crystal	method	remark	result
a single Au adatom on monolayer 1T-ZrS2	transition-state theory on rev-vdW-DF2 with r²SCAN+rVV10's prefactor	the same calculation in r2SCAN+rVV10 missed its lab check on barriers	hop frequency per pathway in the easiest direction at 25 °C 1.3e+08 s⁻¹; hop frequency per pathway in the easiest direction at 100 °C 9e+08 s⁻¹; hop frequency per pathway in the easiest direction at 250 °C 8e+09 s⁻¹; hop frequency per pathway in the easiest direction at 400 °C 2.7e+10 s⁻¹
isolated Ag adatom on an α-Al2O3(0001) slab hydroxylated to 15.3 bridging OH per nm²	transition-state theory on HSE06//r²SCAN+rVV10 with r²SCAN+rVV10's prefactor	the same calculation in r2SCAN+rVV10 missed its lab check on barriers	hop frequency per pathway in the easiest direction at 25 °C 7.6e+08 s⁻¹; hop frequency per pathway in the easiest direction at 100 °C 3e+09 s⁻¹; hop frequency per pathway in the easiest direction at 250 °C 1.4e+10 s⁻¹; hop frequency per pathway in the easiest direction at 400 °C 3.4e+10 s⁻¹
a single Ta adatom on W(211)	transition-state theory on r²SCAN+rVV10 with PBEsol's prefactor	this method missed its lab check on barriers; the program warned about an electronic state; the slab's magnetism may be an artefact	hop frequency per pathway in the easiest direction at 25 °C 1.5 s⁻¹; hop frequency per pathway in the easiest direction at 100 °C 410 s⁻¹; hop frequency per pathway in the easiest direction at 250 °C 240000 s⁻¹; hop frequency per pathway in the easiest direction at 400 °C 8.4e+06 s⁻¹
a single Pt adatom on Os(0001)	transition-state theory on PBEsol with r²SCAN+rVV10's prefactor	the same calculation in r2SCAN+rVV10 missed its lab check on barriers	hop frequency per pathway in the easiest direction at 25 °C 1.9e+06 s⁻¹; hop frequency per pathway in the easiest direction at 100 °C 3.1e+07 s⁻¹; hop frequency per pathway in the easiest direction at 250 °C 7.5e+08 s⁻¹; hop frequency per pathway in the easiest direction at 400 °C 4.4e+09 s⁻¹
isolated Au adatom on Al(111) under 1.5% biaxial compressive strain	transition-state theory on RPBE with r²SCAN+rVV10's prefactor	not checked against measurements	hop frequency per pathway in the easiest direction at 25 °C 1.4e+10 s⁻¹; hop frequency per pathway in the easiest direction at 100 °C 3.6e+10 s⁻¹
H monomer on V(110)	transition-state theory on RPBE with PBEsol's prefactor	the same calculation in r2SCAN+rVV10 missed its lab check on barriers; the slab's magnetism may be an artefact	hop frequency per pathway in the easiest direction at 25 °C 6.3e+08 s⁻¹; hop frequency per pathway in the easiest direction at 100 °C 4.8e+09 s⁻¹; hop frequency per pathway in the easiest direction at 250 °C 5.1e+10 s⁻¹; hop frequency per pathway in the easiest direction at 400 °C 1.9e+11 s⁻¹
isolated Co adatom on 2 ML of pseudomorphic W on Mo(110)	transition-state theory on PBEsol with r²SCAN+rVV10's prefactor	not checked against measurements; functionals disagree on its spin; the added element's arrangement is assumed	hop frequency per pathway in the easiest direction at 25 °C 37 s⁻¹; hop frequency per pathway in the easiest direction at 100 °C 5600 s⁻¹; hop frequency per pathway in the easiest direction at 250 °C 1.7e+06 s⁻¹; hop frequency per pathway in the easiest direction at 400 °C 4.2e+07 s⁻¹
one Ti atom adsorbed on the Co(0001) slab with an applied equibiaxial tensile strain of 3%	transition-state theory on r²SCAN+rVV10 with RPBE's prefactor	not checked against measurements	hop frequency per pathway in the easiest direction at 25 °C 1.1e+10 s⁻¹; hop frequency per pathway in the easiest direction at 100 °C 3.7e+10 s⁻¹; hop frequency per pathway in the easiest direction at 250 °C 1.4e+11 s⁻¹
isolated Ti adatom on Ir(111) under 3% biaxial compressive strain	transition-state theory on RPBE with r²SCAN+rVV10's prefactor	not checked against measurements	hop frequency per pathway in the easiest direction at 25 °C 1.1e+07 s⁻¹; hop frequency per pathway in the easiest direction at 100 °C 1.4e+08 s⁻¹; hop frequency per pathway in the easiest direction at 250 °C 2.5e+09 s⁻¹; hop frequency per pathway in the easiest direction at 400 °C 1.3e+10 s⁻¹
a single Pd adatom on Mg(0001)	transition-state theory on PBEsol with r²SCAN+rVV10's prefactor	the same calculation in r2SCAN+rVV10 missed its lab check on barriers; only a scale, as the barrier is under 3 kT	hop frequency per pathway in the easiest direction at 250 °C 1.5e+11 s⁻¹; hop frequency per pathway in the easiest direction at 400 °C 2.6e+11 s⁻¹
single cobalt adatom on Ru(0001) whose surface layer is a quarter Cu	transition-state theory on RPBE with r²SCAN+rVV10's prefactor	not checked against measurements; the added element's arrangement is assumed	hop frequency per pathway in the easiest direction at 25 °C 5.9 s⁻¹; hop frequency per pathway in the easiest direction at 100 °C 1300 s⁻¹; hop frequency per pathway in the easiest direction at 250 °C 640000 s⁻¹; hop frequency per pathway in the easiest direction at 400 °C 1.9e+07 s⁻¹
lone V adatom on the bare (010) face of NiSi (space group No. 62 in the Pnma setting, b shortest)	transition-state theory on RPBE with r²SCAN+rVV10's prefactor	the same calculation in r2SCAN+rVV10 missed its lab check on barriers; the adatom is metastable, as it's lower once it enters or rearranges the surface; probably depends on the cell's size; functionals disagree on its spin; the thin slab distorts; the surface is metastable, as it has a lower form	hop frequency per pathway in the easiest direction at 25 °C 5.4e-10 s⁻¹; hop frequency per pathway in the easiest direction at 100 °C 1.5e-05 s⁻¹; hop frequency per pathway in the easiest direction at 250 °C 1.7 s⁻¹; hop frequency per pathway in the easiest direction at 400 °C 1100 s⁻¹
one Co atom adsorbed on the Au(111) slab with an applied equibiaxial tensile strain of 3%	transition-state theory on RPBE with r²SCAN+rVV10's prefactor	not checked against measurements; only a scale, as the barrier is under 3 kT	hop frequency per pathway in the easiest direction at 25 °C 2.1e+11 s⁻¹; hop frequency per pathway in the easiest direction at 100 °C 3.7e+11 s⁻¹; hop frequency per pathway in the easiest direction at 250 °C 7e+11 s⁻¹; hop frequency per pathway in the easiest direction at 400 °C 9.9e+11 s⁻¹
isolated Au atom adsorbed on 1L-WSe2 at +1.5% biaxial strain	transition-state theory on rev-vdW-DF2	the same calculation in r2SCAN+rVV10 missed its lab check on barriers; the prefactor is assumed, and may be tenfold off; only a scale, as the barrier is under 3 kT	hop frequency per pathway in the easiest direction at 25 °C 1e+12 s⁻¹; hop frequency per pathway in the easiest direction at 100 °C 1.8e+12 s⁻¹; hop frequency per pathway in the easiest direction at 250 °C 3.8e+12 s⁻¹; hop frequency per pathway in the easiest direction at 400 °C 6.2e+12 s⁻¹
F_1 on Rh(111)	transition-state theory on PBEsol	the same calculation in r2SCAN+rVV10 missed its lab check on barriers; only a scale, as the barrier is under 3 kT	hop frequency per pathway in the easiest direction at 400 °C 5.2e+11 s⁻¹
isolated Na adatom on H-terminated Ge(100)-(2×1) (one H per dimer atom)	transition-state theory on PBEsol with r²SCAN+rVV10's prefactor	the same calculation in r2SCAN+rVV10 missed its lab check on barriers; it lies within the top layers, so is no ordinary adatom; only a scale, as the barrier is under 3 kT	hop frequency per pathway in the easiest direction at 25 °C 4.2e+11 s⁻¹; hop frequency per pathway in the easiest direction at 100 °C 6e+11 s⁻¹; hop frequency per pathway in the easiest direction at 250 °C 8.9e+11 s⁻¹; hop frequency per pathway in the easiest direction at 400 °C 1.1e+12 s⁻¹
Zr_1 on Nb(110)	transition-state theory on RPBE with r²SCAN+rVV10's prefactor	the same calculation in r2SCAN+rVV10 missed its lab check on barriers	hop frequency per pathway in the easiest direction at 25 °C 2.4e+09 s⁻¹; hop frequency per pathway in the easiest direction at 100 °C 8.6e+09 s⁻¹; hop frequency per pathway in the easiest direction at 250 °C 3.8e+10 s⁻¹
single tungsten adatom on Ta(110) whose surface layer is a quarter Mo	transition-state theory on RPBE with r²SCAN+rVV10's prefactor	not checked against measurements; the added element's arrangement is assumed	hop frequency per pathway in the easiest direction at 25 °C 7e-10 s⁻¹; hop frequency per pathway in the easiest direction at 100 °C 1.5e-05 s⁻¹; hop frequency per pathway in the easiest direction at 250 °C 1.2 s⁻¹; hop frequency per pathway in the easiest direction at 400 °C 670 s⁻¹
a single Mn adatom on bare cubic TaN(100), distorted	transition-state theory on rev-vdW-DF2	the same calculation in r2SCAN+rVV10 missed its lab check on barriers; a soft, vacancy-free slab, unlike the real crystal	hop frequency per pathway in the easiest direction at 25 °C 450000 s⁻¹; hop frequency per pathway in the easiest direction at 100 °C 9.9e+06 s⁻¹; hop frequency per pathway in the easiest direction at 250 °C 3.4e+08 s⁻¹; hop frequency per pathway in the easiest direction at 400 °C 2.4e+09 s⁻¹
single Cr atom adsorbed on 4H-SiC(0001) whose top-layer Si atoms each carry one H	transition-state theory on PBEsol with r²SCAN+rVV10's prefactor	the same calculation in r2SCAN+rVV10 missed its lab check on barriers	hop frequency per pathway in the easiest direction at 25 °C 1.6e+10 s⁻¹; hop frequency per pathway in the easiest direction at 100 °C 3.9e+10 s⁻¹
single In atom adsorbed on bare Si(100) in the p(2×2) asymmetric-dimer reconstruction	transition-state theory on PBEsol with r²SCAN+rVV10's prefactor	the same calculation in r2SCAN+rVV10 missed its lab check on barriers; the search for paths was incomplete; a saddle lies slightly off the traced path	hop frequency per pathway in the easiest direction at 25 °C 1.1e+08 s⁻¹; hop frequency per pathway in the easiest direction at 100 °C 8.6e+08 s⁻¹; hop frequency per pathway in the easiest direction at 250 °C 9.3e+09 s⁻¹; hop frequency per pathway in the easiest direction at 400 °C 3.5e+10 s⁻¹
a single O adatom on bare CoSi2(111), ending in a Si-Co-Si trilayer	transition-state theory on r²SCAN+rVV10	this method missed its lab check on barriers	hop frequency per pathway in the easiest direction at 25 °C 8100 s⁻¹; hop frequency per pathway in the easiest direction at 100 °C 550000 s⁻¹; hop frequency per pathway in the easiest direction at 250 °C 6.8e+07 s⁻¹; hop frequency per pathway in the easiest direction at 400 °C 9.8e+08 s⁻¹
a single Zr adatom on bare ZrN(100)	transition-state theory on r²SCAN+rVV10	this method missed its lab check on barriers; the program warned about an electronic state	hop frequency per pathway in the easiest direction at 25 °C 1.3e-05 s⁻¹; hop frequency per pathway in the easiest direction at 100 °C 0.037 s⁻¹; hop frequency per pathway in the easiest direction at 250 °C 320 s⁻¹; hop frequency per pathway in the easiest direction at 400 °C 49000 s⁻¹
Ge_1 on Ag(111)	transition-state theory on PBEsol with r²SCAN+rVV10's prefactor	the same calculation in r2SCAN+rVV10 missed its lab check on barriers; only a scale, as the barrier is under 3 kT	hop frequency per pathway in the easiest direction at 100 °C 1.2e+11 s⁻¹; hop frequency per pathway in the easiest direction at 250 °C 2.6e+11 s⁻¹; hop frequency per pathway in the easiest direction at 400 °C 4e+11 s⁻¹